{"compound": "ZrPtGa", "space_group": "P6_3/mmc", "method": "HSE06", "stiffness matrix element C33 [GPa]": 166.0, "stiffness matrix element C44 [GPa]": 50.08, "polycrystalline Poisson's ratio ν (Hill average)": 0.323, "speed of sound (longitudinal, polycrystalline) [km s⁻¹]": 4.603, "transverse sound velocity v_t of the polycrystalline aggregate [km s⁻¹]": 2.354, "Debye temperature from elastic constants [K]": 304.7}
{"compound": "Li4Rh4PbSi3", "space_group": "I4mm", "method": "PET-MAD-S 1.6 (machine-learned potential)", "compression modulus [GPa]": 64}
{"compound": "SrPt3P", "space_group": "I4mm", "system": "lattice parameters set to CaPt3P values", "method": "BEEF-vdW", "electronic density of states near the Fermi level (within about 0.2 eV) [states/eV per atom]": 0.671}
{"compound": "Al2Se3", "space_group": "Cc", "system": "(001) in-plane biaxial strain of +2%", "method": "PBEsol", "frequency of the lowest Γ-point optical mode (negative values denote imaginary frequencies) [1/cm]": 46.96, "ε_∞ (isotropic average)": 6.132, "n_avg (long-wavelength limit, mean over directions)": 2.476}
{"compound": "ScTa2Ga4", "space_group": "I4/mmm", "method": "MACE-MPA-0 (machine-learned potential)", "remark": "without LO-TO splitting", "highest-frequency Γ mode without LO–TO splitting [1/cm]": 199}
{"compound": "zinc-blende GaAs", "space_group": "F-43m", "system": "+4.5% uniaxial strain along [001]", "method": "WC", "strain energy [meV/atom]": 11.45, "uniaxial normal stress (compression negative) [GPa]": 3.659}
{"compound": "CrHfAs2", "space_group": "P-3m1", "system": "(0001) in-plane biaxial strain of +2%", "method": "PBEsol", "net magnetization [Bohr magnetons per atom]": 0.00}
{"compound": "Fr6O2IBr", "space_group": "P-6m2", "method": "r2SCAN", "frequency of the lowest Γ-point optical mode (negative values denote imaginary frequencies) [1/cm]": 12.37, "ε_∞ (isotropic average)": 3.435, "n_avg (long-wavelength limit, mean over directions)": 1.853}